DFT results

Within r2SCAN with HSE06 band edges, a Ni interstitial in tetragonal ZrO2 (zirconia) [No. 137] (remark: a lower state may be missing; such peaks were too low in GaN) is found to have an emission peak if radiative (hole capture at charge +1) of 2.22 eV.
Within r2SCAN with HSE06 band edges, a Si dopant on an O site in orthorhombic HfO2 (hafnium oxide) [No. 29] (on the 4a site with 3 Hf + 1 O neighbours at a mean 2.21 Å) (remark: such peaks were too low in GaN) is found to have an emission peak if radiative (hole capture at charge +2) of 2.06 eV.
Within r2SCAN with HSE06 band edges, a Ti dopant on an Al site in AlAs (aluminum arsenide) (remark: such peaks were too low in GaN; this method missed its lab check on levels) is found to have an emission peak if radiative (electron capture at charge +1) of 0.92 eV.
Within r2SCAN+rVV10 with HSE06 band edges, a Ni dopant on a Mo site in 2H-molybdenum disulfide [No. 194] (remark: a lower state may be missing; such peaks were too low in GaN; this method missed its lab check on levels) is found to have an emission peak if radiative (electron capture at charge 0) of 0.81 eV.
Within r2SCAN with HSE06 band edges + a polaron self-interaction correction, a Si dopant on a Hf site in orthorhombic HfZrO4 (HZO) [No. 65] (remark: such peaks were too low in GaN) is found to have an emission peak if radiative (electron capture at charge +1) of 3.16 eV.
Within r2SCAN with HSE06 band edges, a C dopant on an O site in zircon-type hafnium silicate (remark: such peaks were too low in GaN) is found to have an emission peak if radiative (electron capture at charge 0) of 2.58 eV.
Within r2SCAN with HSE06 band edges + a polaron self-interaction correction, Nb on Ga's site in ZnInGaO4 [R3m] (remark: such peaks were too low in GaN) is found to have an emission peak if radiative (hole capture at charge +1) of 1.95 eV.
A Mo interstitial in 3C-silicon carbide [No. 216] was studied in r2SCAN with HSE06 band edges (remark: a lower state may be missing; such peaks were too low in GaN), where its emission peak if radiative (electron capture at charge +2) equals 0.52 eV.
A Ru dopant on a Ti site in tetragonal lead titanate was studied in r2SCAN with HSE06 band edges (remark: such peaks were too low in GaN), where its emission peak if radiative (electron capture at charge +1) equals 1.21 eV.
An As interstitial in monoclinic Al7InN8 [No. 8] (an ordered alloy) was studied in r2SCAN with HSE06 band edges (remark: a lower state may be missing; such peaks were too low in GaN), where its emission peak if radiative (hole capture at charge 0) equals 1.66 eV.
Within r2SCAN with HSE06 band edges, a N interstitial in YAG (YAG) (remark: a lower state may be missing; such peaks were too low in GaN) is found to have an emission peak if radiative (hole capture at charge -1) of 2.07 eV.
Within r2SCAN with HSE06 band edges, a Pt interstitial in hexagonal lanthanum oxide (remark: a lower state may be missing; an unsure finite-size correction; such peaks were too low in GaN) is found to have an emission peak if radiative (electron capture at charge +4) of 1.89 eV.
Within r2SCAN with HSE06 band edges, a Pd dopant on an Al site in AlN (aluminum nitride) (remark: such peaks were too low in GaN) is found to have an emission peak if radiative (electron capture at charge 0) of 2.27 eV.
Within r2SCAN+rVV10 with HSE06 band edges, Ta on Zn's site in ZnTe [F-43m] (remark: a charge may not be stable; such peaks were too low in GaN) is found to have an emission peak if radiative (hole capture at charge 0) of 1.43 eV.
Within r2SCAN with HSE06 band edges + a polaron self-interaction correction, a Cd dopant on a Si site in orthorhombic Si2ON2 (disilicon dinitride oxide) [No. 36] (remark: such peaks were too low in GaN) is found to have an emission peak if radiative (electron capture at charge -1) of 3.15 eV.
Within r2SCAN with HSE06 band edges, a N dopant on an O site in rhombohedral Pb2ZrTiO6 (PZT 50/50) [No. 160] (on the 9b site with 1 Zr + 1 Ti + 1 Pb neighbours at a mean 2.19 Å) (remark: such peaks were too low in GaN; this method missed its lab check on levels) is found to have an emission peak if radiative (electron capture at charge 0) of 1.82 eV.
A N dopant on an O site in low quartz (silica) was studied in r2SCAN with HSE06 band edges (remark: such peaks were too low in GaN; this method missed its lab check on levels), where its emission peak if radiative (electron capture at charge 0) equals 2.75 eV.
Within r2SCAN+rVV10 with HSE06 band edges, a Ru dopant on a B site in h-boron nitride (remark: such peaks were too low in GaN) is found to have an emission peak if radiative (hole capture at charge -1) of 2.63 eV.
A Cl dopant on a N site in orthorhombic Si2CN4 (silicon carbodiimide nitride) [No. 41] (on the 8b site with 1 C neighbours at a mean 1.21 Å) was studied in r2SCAN with HSE06 band edges (remark: such peaks were too low in GaN), where its emission peak if radiative (electron capture at charge +2) equals 2.06 eV.
A C dopant on a Se site in 3R-indium monoselenide (on the 3a site with 3 In neighbours at a mean 2.65 Å) was studied in r2SCAN+rVV10 with HSE06 band edges (remark: such peaks were too low in GaN), where its emission peak if radiative (electron capture at charge 0) equals 0.76 eV.
Within r2SCAN with HSE06 band edges + a polaron self-interaction correction, a Mg dopant on an Al site in α-aluminum fluoride (remark: such peaks were too low in GaN; this method missed its lab check on levels) is found to have an emission peak if radiative (electron capture at charge 0) of 5.15 eV.
C on O's site in anatase TiO2 [I41/amd] was studied in r2SCAN with HSE06 band edges (remark: such peaks were too low in GaN), where its emission peak if radiative (hole capture at charge -2) equals 1.93 eV.
Interstitial Si in cristobalite-like GeSe2 [I-42d] was studied in r2SCAN+rVV10 with HSE06 band edges (remark: a lower state may be missing; such peaks were too low in GaN), where its emission peak if radiative (electron capture at charge +1) equals 0.94 eV.
An Ir dopant on a W site in 2H-tungsten diselenide was studied in r2SCAN+rVV10 with HSE06 band edges (remark: such peaks were too low in GaN), where its emission peak if radiative (electron capture at charge +1) equals 0.74 eV.
Within r2SCAN with HSE06 band edges, a Mo dopant on an Y site in rhombohedral yttrium oxyfluoride (remark: such peaks were too low in GaN) is found to have an emission peak if radiative (electron capture at charge +2) of 2.62 eV.
A Ru interstitial in GaP (gallium phosphide) was studied in r2SCAN with HSE06 band edges (remark: a lower state may be missing; such peaks were too low in GaN), where its emission peak if radiative (electron capture at charge +1) equals 1.13 eV.
Within r2SCAN with HSE06 band edges, P on F's site in CaF2 [Fm-3m] (remark: such peaks were too low in GaN) is found to have an emission peak if radiative (electron capture at charge +2) of 1.94 eV.
A Sn dopant on a Ta site in ferroelectric lithium tantalate [No. 161] was studied in r2SCAN with HSE06 band edges + a polaron self-interaction correction (remark: such peaks were too low in GaN; this method missed its lab check on levels), where its emission peak if radiative (electron capture at charge 0) equals 2.85 eV.
A Ru dopant on an As site in monoclinic arsenic telluride (on the 4i site with 6 Te neighbours at a mean 2.87 Å) was studied in r2SCAN+rVV10 with HSE06 band edges (remark: such peaks were too low in GaN; this method missed its lab check on levels), where its emission peak if radiative (electron capture at charge 0) equals 0.35 eV.
A P dopant on a N site in alpha-silicon nitride (on the 6c site with 3 Si neighbours at a mean 1.73 Å) was studied in r2SCAN with HSE06 band edges (remark: such peaks were too low in GaN), where its emission peak if radiative (hole capture at charge -2) equals 3.22 eV.
Within r2SCAN with HSE06 band edges, a H interstitial in MgO (magnesium oxide) (remark: such peaks were too low in GaN) is found to have an emission peak if radiative (hole capture at charge -1) of 2.44 eV.
Within r2SCAN with HSE06 band edges, a Ni dopant on a Li site in ferroelectric lithium niobate [No. 161] (remark: such peaks were too low in GaN; this method missed its lab check on levels) is found to have an emission peak if radiative (electron capture at charge +3) of 2.22 eV.